crystal	symmetry	system	method	remark	result
Cu2GeS3	Imm2, No. 44	r2SCAN-relaxed structure, a < c < b	r2SCAN+SOC + Boltzmann transport with a constant mean free path	the same calculation in r2SCAN missed its lab check; its Fermi surface is small, so slight doping could change this greatly; it has a gap, or nearly one, in some functional, so may be no metal; so anisotropic that a polycrystal's value can lie far from the mean	n_H(295 K) from the magnitude of the mean Hall coefficient 0.00929 ×10²² cm⁻³; Hall-effect mobility at 295 K per nm of carrier mean free path 10.2 cm²/Vs
the aqueous equilibrium [Ti(OH)4(H2O)2] + C6H6O3 ⇌ [Ti(C6H5O3)(OH)3(H2O)] + 2 H2O	-	ligand, in any protonation state: maltolate	ωB97M-V/SMD//B3LYP-D4 with no outer waters	not checked against measurements, and ωB97M-V/SMD's mean absolute error on binding constants is 8.1 log units	base-10 logarithm of the equilibrium constant at 25 °C 9.8; standard Gibbs free energy change for the reaction at 25 °C -56.1 kJ/mol
amorphous In-Ga-Zn-O (In:Ga:Zn = 1:1:2)	-	O atom (of those within 4 Å) whose 1s level changes most at an O vacancy (charge +2)	r2SCAN with half a core hole	such values missed their lab check; a learned potential made the glass; some sites aren't minima in HSE06; most sites include a lasting rearrangement of the glass	O K-edge absorption centroid shift relative to the same atom without the defect, averaged over 16 sites -0.08 eV; lowest value over 16 sites of the oxygen K-edge X-ray absorption centroid shift, referenced to the same atom without the defect -0.27 eV; change in centroid energy of an atom's O K-edge absorption on introducing the defect, highest of 16 sites 0.22 eV; 1σ(ΔE_centroid) for O K-edge absorption over 16 sites 0.17 eV
cubic GaAs	-	O-vacancy pair (O_{As}–v_{Ga}), lowest-energy configuration for each charge state	hybrid DFT (HSE06)	-	formation energy change ΔE_form at the VBM for defect charge -2 and a -1.5% hydrostatic change in cell volume -226 meV; formation energy change ΔE_form at the VBM for defect charge -2 and a +1.5% hydrostatic change in cell volume 201 meV; strain-induced change in formation energy of the defect in charge state -2 with the Fermi level at the valence band maximum, most favourable orientation, (001) biaxial strain of -2% -550 meV; strain-induced change in formation energy of the defect in charge state -2 with the Fermi level at the valence band maximum, most favourable orientation, (001) biaxial strain of +2% -6 meV; strain-induced shift in formation energy for the lowest-energy defect orientation, uniaxial stress along [110], -1% strain, q = -2, E_F = E_VBM -236 meV; strain-induced shift in formation energy for the lowest-energy defect orientation, uniaxial stress along [110], +1% strain, q = -2, E_F = E_VBM -26 meV
SiC	F-43m, No. 216	oxygen on a carbon site at a coherent twin boundary (CTB) on (111), rotation-type twin, total supercell charge 0	PBEsol on r2SCAN geometries	not checked against measurements; the charge may not stay on the guest; a lower structure may be missing	segregation energy at the site closest to the fault plane (negative = bound) 0.633 eV; ΔE_seg (most favorable site near the fault, negative = segregation favored) 0.091 eV
isolated system of one neutral krypton atom and one neutral iridium atom	-	lowest-energy electronic solution found, vs. two non-interacting atoms	scalar-relativistic ωB97M-V	not checked against measurements; lacks spin-orbit coupling, which matters here	two-body interaction energy at 1.1 Å separation 143.4 eV; two-body interaction energy at 1.2 Å separation 91.24 eV; two-body interaction energy at 1.3 Å separation 58.58 eV; two-body interaction energy at 1.4 Å separation 37.77 eV; two-body interaction energy at 1.5 Å separation 24.36 eV; two-body interaction energy at 1.6 Å separation 15.67 eV
the gas-phase dissociation CoCl2(PH3) → CoCl(PH3) + Cl	-	-	PBE0-D3(BJ)//ωB97X-D3(BJ)	not checked against measurements	dissociation energy at 0 K 3.45 eV
the reaction Al(CH3CH(CH2)CH3)3Br* → Al(CH3CH(CH2)CH3)2Br* + CH3CH(CH2)CH3* on Al/Sc-terminated Al3Sc(111)	-	-	r2SCAN+rVV10//rev-vdW-DF2	this method puts whole depositions too far uphill	reaction energy with each species adsorbed separately -0.68 eV
Si–O bond cleavage by aqueous OH⁻ at Si(OH)2-O in the Si(OH)2O(SiH2O) ring (a cluster model of strained SiO2)	-	with 3 extra explicit water molecules and 1 M etchant, via an associative route	DLPNO-CCSD(T)/CBS//B3LYP-D4 plus ωB97M-V/SMD solvation	this method missed its lab check	free energy of the product complex with respect to the isolated reactants at 25 °C -116.4 kJ/mol
antiparallel bilayer of GaSe-type AlTe on InSe sliding from AbbA BaaB to AbbA CbbC stacking	-	site order bottom to top, uppercase = anion, coherently strained layers	optB86b-vdW	not checked against measurements; sensitive to the choice of valence shells	interlayer binding energy (in AbbA CbbC stacking) 18.94 meV/Å²; sliding barrier (out of AbbA CbbC stacking) 21.67 meV per unit cell; sliding barrier per area (out of AbbA CbbC stacking) 1.524 meV/Å²; sliding barrier (out of AbbA BaaB stacking) 16.31 meV per unit cell; peak interlayer shear stress (out of AbbA CbbC stacking) 329 MPa
amorphous In-Ga-Zn oxide (In:Ga:Zn = 1:2:1)	-	O atom (of those within 4 Å) whose 1s level changes most at an O vacancy (charge 0)	r2SCAN with half a core hole	such values missed their lab check; a learned potential made the glass; some sites include a lasting rearrangement of the glass	average oxygen K-edge X-ray absorption threshold of 16 sites, taken where the cross section reaches 0.25 Mb with 1 eV broadening and calibration against the measured peak of ZnO 531.86 eV; O K-edge XAS leading-edge position at a cross section of 0.25 Mb, minimum over 16 absorbing sites, with 1 eV broadening and energies calibrated to the measured ZnO peak 530.49 eV; maximum O K-edge absorption onset over 16 sites (cross-section threshold 0.25 Mb, 1 eV broadening, calibrated to the measured ZnO peak) 532.95 eV; variability (1 SD) of the O K-edge absorption threshold across 16 sites 0.66 eV; mean E_onset at the O K edge (4 sites bonded to 2 Ga + 1 Zn, threshold 0.25 Mb, broadening 1 eV, calibrated to expt. ZnO peak) 532.27 eV; O K-edge XAS onset energy averaged over the 4 sites coordinated by 1 In, 1 Ga and 1 Zn (at a cross section of 0.25 Mb, broadened by 1 eV, aligned to the experimental ZnO peak) 531.59 eV
otherwise clean Si(001)-2×1, with one As atom as the first atom's partner in its dimer	-	reaction Cl* + H* → HCl(g) (recombinative desorption) at neighbouring atoms of two dimers in one row (Si-Cl and Si-H), 2.36 nm² cell	RPBE//r2SCAN+rVV10	not checked against measurements	net reaction energy to the desorbed, separated products 2.42 eV; ΔE_rxn (adsorbed products, before desorption) 2.75 eV; product desorption energy -0.33 eV
gaseous [CuF]2	-	name: copper monofluoride dimer	ωB97X-D3(BJ)	-	Cu–Cu interatomic distance 2.428 angstrom; minimum Cu-F distance 1.758 angstrom
Cu2O(100) with a bridging OH density of 5.6 nm⁻², as a model of the native oxide on Cu	-	reaction O-H* + HfCl4 → O-HfCl3* + HCl at a full inhibitor layer of butanethiol (bound by BuSH + OH* → C4H9S* + H2O; 5.6 per nm²), less one molecule per cell,, A = 1.43 nm², P = 10 Pa	transition-state theory on HSE06-D3(BJ)//r2SCAN+rVV10	not checked against measurements; with estimated vibrations	log10 of the site-normalised net rate (s⁻¹) at 150 °C, parallel reactions not considered -4.6; log10 of the site-normalised net rate (s⁻¹) at 250 °C, parallel reactions not considered -3.8; log10 of the site-normalised net rate (s⁻¹) at 350 °C, parallel reactions not considered -3.3
CH3F adsorbed on Al-terminated Al3Ta(110)	-	-	optB88-vdW//rev-vdW-DF2	the same calculation in rev-vdW-DF2 missed its lab check on binding energies	harmonic-oscillator adsorption free energy at 10 Pa, 200 °C 0.72 eV; harmonic-oscillator adsorption free energy at 10 Pa, 300 °C 0.92 eV; harmonic-oscillator adsorption free energy at 10 Pa, 400 °C 1.12 eV
TiSi2	Fddd, No. 70	(111)-oriented surface, outer planes as cut: Si/Si/Ti/Ti at depths of 0.0/0.9/1.3/2.2 Å, axes: 4.8 × 8.3 × 8.5 Å	rev-vdW-DF2	not checked against measurements	specific surface energy 1.79 J/m²